First-principles data

crystal  space group  method  static dielectric constant κ  measured
Li2AgSb  F-43m, no. 216  r2SCAN+rVV10  27  -
HfS2  Pnma, no. 62  r2SCAN+rVV10  26  HfS2 (CdI2 type, P-3m1): static permittivity = 23.1 (in the basal plane, 298 K, from oscillator fit to reflectance, infrared reflectance)